Calculated properties

| Compound | Case | Method | Remark | Thermodynamic threshold energy at 0 K [eV] |
|---|---|---|---|---|
| Cl⁻ + MoCl(OH)⁺ ion-pair channel of gas-phase MoCl2(OH) under electron impact | - | ωB97M-V//ωB97X-D3(BJ) | not checked against measurements | 8.47 |
| the gas-phase dissociative ionization e⁻ + MoCl2(NMe2) → MoCl(NMe2) + Cl⁺ + 2 e⁻ | - | CCSD(T)//ωB97X-D3(BJ) | not checked against measurements | 17.17 |
| gas-phase dissociative electron attachment e⁻ + GeMe3(NEtMe) → GeMe3 + NEtMe⁻ | - | PBE0-D3(BJ)//ωB97X-D3(BJ) | not checked against measurements | 2.54 |
| gas-phase dissociative electron attachment e⁻ + RuCpH(CO) → RuCp(CO) + H⁻ | - | PBE0-D3(BJ)//ωB97X-D3(BJ) | not checked against measurements | 2.30 |
| gas-phase dissociative ionization e⁻ + ZnCl2(SMe2) → ZnCl(SMe2)⁺ + Cl + 2 e⁻ | - | B2GP-PLYP-D3(BJ)//ωB97X-D3(BJ) | not checked against measurements | 10.48 |
| dissociative electron attachment to gas-phase SiF3(OCH2CF3) yielding F⁻ and SiF2(OCH2CF3) | - | B2GP-PLYP-D3(BJ)//ωB97X-D3(BJ) | not checked against measurements | 3.58 |
| the gas-phase dissociative ionization e⁻ + BMe2(OtBu) → BMe(OtBu)⁺ + CH3 + 2 e⁻ | - | r2SCAN-D4//ωB97X-D3(BJ) | not checked against measurements | 9.27 |
| the gas-phase ion-pair formation e⁻ + SiF(NH2)2 → SiF(NH2)⁺ + NH2⁻ + e⁻ | - | ωB97M-V//ωB97X-D3(BJ) | not checked against measurements | 11.03 |
| gas-phase dissociative ionization e⁻ + Hf(vinyl)Cl3 → Hf(vinyl)Cl2 + Cl⁺ + 2 e⁻ | - | PBE0-D3(BJ)//ωB97X-D3(BJ) | not checked against measurements | 18.18 |
| the gas-phase dissociative ionization e⁻ + disilazane → NSi2H6⁺ (rearranged) + H + 2 e⁻ | - | r2SCAN-D4//ωB97X-D3(BJ) | not checked against measurements | 10.44 |
| gas-phase dissociative ionization e⁻ + NiCl2(py) → NiCl2 + pyridine⁺ + 2 e⁻ | py: pyridine | ωB97M-V//ωB97X-D3(BJ) | not checked against measurements | 10.50 |
| process SiF3O(g) + e⁻ → SiF3(g) + O⁺(g) + 2e⁻ | - | ωB97M-V//ωB97X-D3(BJ) | not checked against measurements; unsure, as CCSD(T) disagrees | 18.80 |
| the gas-phase dissociative ionization e⁻ + PhPO3H2 → C6H6O2P (SMILES O=[P](O)c1ccccc1) + OH⁺ + 2 e⁻ | parent molecule: phenylphosphonic acid | B2GP-PLYP-D3(BJ)//ωB97X-D3(BJ) | not checked against measurements | 17.91 |
| dissociative electron attachment to gas-phase CHF2Br yielding Br⁻ and CHF2 | - | PBE0-D3(BJ)//ωB97X-D3(BJ) | not checked against measurements | -0.35 |
| reaction ReO2Cl2(g) + e⁻ → ReOCl2⁺(g) + O(g) + 2e⁻ | - | r2SCAN-D4//ωB97X-D3(BJ) | not checked against measurements; a ground state's spin is unsure | 14.90 |
| process CrO2(NH2)2(g) + e⁻ → CrO(NH2)2(g) + O⁺(g) + 2e⁻ | - | ωB97M-V//ωB97X-D3(BJ) | not checked against measurements; unsure, as CCSD(T) disagrees; the double hybrid and the other functionals disagree; a structure keeps a stray imaginary mode | 18.04 |